1. ordered Ta0.5Nb0.5S3 (space group No. 2): r²SCAN+rVV10 incompressibility 48 GPa